Within r2SCAN+rVV10, AuInO2 (space group R-3m) is found to have a calculated least direct gap of 1.39 eV. montroydite (HgO) (space group Pnma) was studied in r2SCAN+rVV10, where its calculated band gap equals 1.70 eV. Measurements on HgO (Pnma) find a band gap of 1.9 eV (montroydite). Within r2SCAN+U, LiMnFeO3 (space group Cc) is found to have a density of 3.90 g/cm³. CaOHBr (space group P63mc) was studied in r2SCAN+rVV10, where its calculated least direct gap equals 5.19 eV. Within the learned potential PET-MAD (at r2SCAN's structures), ZnCu2Ca2Si3 (space group Amm2) is found to have a formation energy by a learned potential of -0.444 eV per atom, a height by a learned potential above the mixture, or above the other try of 24 meV per atom and a pressure by a learned potential at DFT's cell of -0.3 GPa. Within r²SCAN, LaEu2F7 (space group Imm2) is found to have a density of 6.50 g/cm³, an energy above competing phases of 33 meV/atom and a cohesive energy of 5.67 eV/atom. AlBe4Fe (space group F-43m) was studied in r²SCAN, where its volume equals 9.1 Å³ per atom. ZrMg2Br6 (space group P21/m) was studied in HSE, where its calculated least direct gap equals 0.99 eV. CrMnKTe2 (space group Cccm) was studied in r²SCAN, where its energy of formation equals -0.74 eV per atom. Within r2SCAN+rVV10, Au3KSe2 (space group P-3m1) is found to have an energy of formation of -0.41 eV per atom. Within r²SCAN, Ru3PaB (space group Pm-3m) is found to have a volume of 14.5 Å³ per atom. Cs3Fe5O10 (space group P1) was studied in r2SCAN+U, where its net moment equals 0.00 μB per atom. PaOs (space group Pm-3m) was studied in r²SCAN, where its energy of formation equals -0.15 eV per atom. NiSr2PoO6 (space group C2/m) was studied in r2SCAN+U, where its largest atomic moment equals 1.65 μB, its magnetisation equals 0.00 T and its lead of parallel spins over the best other order equals -44 meV per magnetic atom. Within r2SCAN+rVV10, CaNaN4 (space group I41/amd) is found to have an energy of formation of -0.41 eV per atom. Within r2SCAN+rVV10, TcWO4Cl2 (space group I4/mmm) is found to have a largest atomic moment of 0.78 μB, a magnetisation of 0.13 T, a size of the spin polarisation at Fermi level of 31 % and a lead of parallel spins over the best other order of 32.3 meV per magnetic atom. Mn3SrO4 (space group Pmn21) (transition: Curie) was studied in r2SCAN+U fit to orders, where its Curie-Weiss temperature by the fit to orders equals -571 K. Within r²SCAN, SnAu2Th2 (space group Cmmm) is found to have a net moment of 0.00 μB per atom. Within r²SCAN, ordered Ba0.5Sr0.5CO3 (space group P21/m) is found to have a volume of 14.6 Å³ per atom. HgRa2Ge (space group Fm-3m) was studied in r2SCAN+rVV10, where its volume equals 36.3 Å³ per atom. TiHgTl2Se4 (space group P2/m) was studied in r2SCAN+rVV10, where its energy of formation equals -0.66 eV per atom. HfKH5 (space group P4/n) was studied in GGA-PBE, where its density equals 4.89 g/cm³, its energy above competing phases equals -69 meV/atom and its cohesive energy equals 2.99 eV/atom. Al2Co2Th (space group I4/mmm) was studied in r²SCAN, where its density equals 7.79 g/cm³, its cohesive energy equals 4.84 eV/atom and its states at Fermi level equals 0.694 per eV per atom. RuCsCl6 (space group R-3m) was studied in r2SCAN+rVV10, where its volume equals 28.0 Å³ per atom.